DFT results

Formula; Symmetry; Case; Functional; Remark; Result
ordered Mg0.5Cd0.5Te; Pmc21; Co substituting for Mg (Co_Mg); hybrid DFT (HSE06); -; "trap level E_t − E_v (−/0) 2.06 eV; trap depth E_c − E_t (−/0) 0.36 eV"
AgMg2GaTe4; I-42m; Ni substituting for Mg (Ni_Mg); r2SCAN+rVV10 with HSE06 band edges; -; "trap level E_t − E_v (0/+) 0.23 eV; trap depth E_c − E_t (0/+) 1.95 eV; trap level E_t − E_v (−/0) 1.33 eV; trap depth E_c − E_t (−/0) 0.85 eV"
YAB (YAl3(BO3)4); R32; Al on the Y site (Al_Y); r2SCAN with HSE06 band edges; -; "trap level E_t − E_v (−/0) 6.12 eV; trap depth E_c − E_t (−/0) 1.24 eV; trap level E_t − E_v (2−/−) 6.75 eV; trap depth E_c − E_t (2−/−) 0.62 eV"
α-quartz SiO2; P3221; defect pair of an interstitial H atom and an O self-interstitial (H_i–O_i); PBE0; -; "trap level E_t − E_v (0/+) 2.68 eV; trap level E_t − E_v (−/0) 3.17 eV"
Ba3Sb2O; Pbam; C substituting for O (C_O); hybrid DFT (HSE06); further charges may be stable; "trap level E_t − E_v (−/0) 0.24 eV; trap depth E_c − E_t (−/0) 0.71 eV"
C15H15NO8; P-1; F substituting for O (F_O), Wyckoff 2i, at 0.05 0.11 0.1 in direct coordinates; r2SCAN+rVV10 with HSE06 band edges; -; "trap level E_t − E_v (0/+) 1.33 eV; trap depth E_c − E_t (0/+) 1.94 eV"
Ho2Si4CN6; P21/c; N on the C site (N_C); r2SCAN with HSE06 band edges; 4f levels left out; "trap level E_t − E_v (−/+) 3.88 eV; trap depth E_c − E_t (−/+) 0.54 eV"
alpha-BeO; -; defect pair of B substituting for Be and B substituting for Be (B_Be–B_Be); hybrid DFT (HSE06); "the host may rearrange around B_Be–B_Be(-4); B_Be–B_Be(-4) may not be converged"; "trap level E_t − E_v (4−/2−) 7.83 eV; trap depth E_c − E_t (4−/2−) 1.75 eV"
BaZnAsF; P4/nmm; K on Ba's site; hybrid DFT (HSE06); -; "trap level E_t − E_v (−/0) 0.04 eV; trap depth E_c − E_t (−/0) 0.97 eV"
Al2CS; P-4m2; Fe on Al's site; r2SCAN with HSE06 band edges; -; "trap level E_t − E_v (+/2+) 0.14 eV; trap depth E_c − E_t (+/2+) 1.04 eV; trap level E_t − E_v (0/+) 0.79 eV; trap depth E_c − E_t (0/+) 0.39 eV"
Ca6SnO8; Fm-3m; Ca vacancy; hybrid DFT (HSE06); -; "trap level E_t − E_v (0/2+) 0.83 eV; trap depth E_c − E_t (0/2+) 4.07 eV; trap level E_t − E_v (−/0) 0.87 eV; trap depth E_c − E_t (−/0) 4.03 eV; trap level E_t − E_v (2−/−) 1.15 eV; trap depth E_c − E_t (2−/−) 3.75 eV"
CuInSiS4; I-4; Al substituting for Si (Al_Si); hybrid DFT (HSE06); -; "trap level E_t − E_v (−/0) 0.48 eV; trap depth E_c − E_t (−/0) 2.24 eV"
Zn2MoO4(TeO3); P21; N on O's site, site 2a at 0.5 0.11 0.73; r2SCAN with HSE06 band edges; -; "trap level E_t − E_v (−/0) 1.69 eV; trap depth E_c − E_t (−/0) 3.11 eV"
chalcopyrite Ga0.5Al0.5As; I-42d; vanadium substituting for Ga; r2SCAN with HSE06 band edges; -; "trap level E_t − E_v (−/0) 1.67 eV; trap depth E_c − E_t (−/0) 0.41 eV"
Sr2ZnSbP; P21/m; P vacancy defect (Vac_P); r2SCAN+rVV10 with HSE06 band edges; further charges may be stable; "trap level E_t − E_v (0/+) 0.96 eV; trap depth E_c − E_t (0/+) 0.03 eV"
K7BaY2B15O30; R32; O vacancy defect (Vac_O), frac. coords [0.01, 0.82, 0.08], Wyckoff symbol 18f; r2SCAN with HSE06 band edges; further charges may be stable; "trap level E_t − E_v (0/2+) 2.98 eV; trap depth E_c − E_t (0/2+) 3.20 eV"
HfO2; Pca21; defect pair of Al substituting for Hf and Ti substituting for Hf (Al_Hf–Ti_Hf); hybrid DFT (HSE06); the host may rearrange around Al_Hf–Ti_Hf(+1); "trap level E_t − E_v (0/+) 0.62 eV; trap depth E_c − E_t (0/+) 5.46 eV"
Al5C3N; P63/mmc; Si substituting for N (Si_N); r2SCAN with HSE06 band edges; -; "trap level E_t − E_v (2+/3+) 0.84 eV; trap depth E_c − E_t (2+/3+) 1.48 eV; trap level E_t − E_v (+/2+) 0.95 eV; trap depth E_c − E_t (+/2+) 1.37 eV"
α-CaAlF5; C2/c; Ti on Al's site; hybrid DFT (HSE06); -; "trap level E_t − E_v (0/+) 4.46 eV; trap depth E_c − E_t (0/+) 5.17 eV; trap level E_t − E_v (−/0) 8.23 eV; trap depth E_c − E_t (−/0) 1.40 eV"
NaRhZrO4; Imma; Rh on the Zr site (Rh_Zr); r2SCAN with HSE06 band edges; "further charges may be stable; Its formation energy is below zero at every Fermi level, so either the crystal takes up this defect in bulk, or a competing phase that would limit it isn't listed"; "trap level E_t − E_v (2−/−) 2.42 eV; trap depth E_c − E_t (2−/−) 0.66 eV"
Sr9Cu2Zn4O14; C2/m; Fe substituting for Zn (Fe_Zn), Wyckoff 4i, at 0.39 0 0.8 in direct coordinates; hybrid DFT (HSE06); -; "trap level E_t − E_v (0/+) 2.38 eV; trap depth E_c − E_t (0/+) 1.25 eV"
Rb2MoO2F4; Ama2; Rb vacancy defect (Vac_Rb), Wyckoff 4b, (x, y, z) = (0.25, 0.05, 0); hybrid DFT (HSE06); further charges may be stable; "trap level E_t − E_v (−/0) 0.83 eV; trap depth E_c − E_t (−/0) 4.28 eV"
Be2SnGeAs4; I-4; Al substituting for Be (Al_Be), 2c position, (x, y, z) = (0, 0.5, 0.25); r2SCAN with HSE06 band edges; -; "trap level E_t − E_v (0/+) 1.28 eV; trap depth E_c − E_t (0/+) 0.03 eV"
olivine Mg2GeO4; -; Mg self-interstitial (Mg_i); r2SCAN with HSE06 band edges; further charges may be stable; "trap level E_t − E_v (+/2+) 4.42 eV; trap depth E_c − E_t (+/2+) 1.05 eV; trap level E_t − E_v (0/+) 4.53 eV; trap depth E_c − E_t (0/+) 0.95 eV"
Ag3NbS4; P-43m; Nb on Ag's site; r2SCAN+rVV10 with HSE06 band edges; -; "trap level E_t − E_v (0/+) 0.91 eV; trap depth E_c − E_t (0/+) 1.65 eV; trap level E_t − E_v (−/0) 2.15 eV; trap depth E_c − E_t (−/0) 0.41 eV"
ZnInGaO4; R3m; Zn vacancy defect (Vac_Zn); hybrid DFT (HSE06); further charges may be stable; "trap level E_t − E_v (2+/3+) 0.36 eV; trap depth E_c − E_t (2+/3+) 2.66 eV; trap level E_t − E_v (−/2+) 1.36 eV; trap depth E_c − E_t (−/2+) 1.67 eV; trap level E_t − E_v (2−/−) 1.51 eV; trap depth E_c − E_t (2−/−) 1.52 eV"
Li3TlTiS4; P-43m; Ti vacancy defect (Vac_Ti); hybrid DFT (HSE06); further charges may be stable; "trap level E_t − E_v (0/2+) 1.63 eV; trap depth E_c − E_t (0/2+) 1.98 eV; trap level E_t − E_v (2−/0) 2.56 eV; trap depth E_c − E_t (2−/0) 1.04 eV; trap level E_t − E_v (4−/2−) 3.50 eV; trap depth E_c − E_t (4−/2−) 0.10 eV"
AgCuAl2Se4; I-42m; Gd substituting for Ag (Gd_Ag); r2SCAN with HSE06 band edges; 4f levels left out; "trap level E_t − E_v (0/2+) 1.25 eV; trap depth E_c − E_t (0/2+) 0.50 eV"
Sr2ZrO4; Pbam; Sr vacancy defect (Vac_Sr); r2SCAN with HSE06 band edges; -; "trap level E_t − E_v (2+/4+) 0.28 eV; trap depth E_c − E_t (2+/4+) 4.83 eV; trap level E_t − E_v (+/2+) 0.75 eV; trap depth E_c − E_t (+/2+) 4.36 eV; trap level E_t − E_v (2−/−) 1.16 eV; trap depth E_c − E_t (2−/−) 3.95 eV"
ZnGaON; Pca21; Zn vacancy defect (Vac_Zn); hybrid DFT (HSE06); -; "trap level E_t − E_v (2−/−) 1.92 eV; trap depth E_c − E_t (2−/−) 0.76 eV"
wolframite-type InTaO4; -; O self-interstitial (O_i); hybrid DFT (HSE06); -; "trap level E_t − E_v (+/2+) 0.89 eV; trap depth E_c − E_t (+/2+) 4.41 eV; trap level E_t − E_v (0/+) 1.06 eV; trap depth E_c − E_t (0/+) 4.24 eV; trap level E_t − E_v (2−/0) 3.03 eV; trap depth E_c − E_t (2−/0) 2.27 eV"
AgScP2Se6; P-31c; Sc vacancy defect (Vac_Sc); r2SCAN+rVV10 with HSE06 band edges; further charges may be stable; "trap level E_t − E_v (3−/2−) 1.56 eV; trap depth E_c − E_t (3−/2−) 0.83 eV"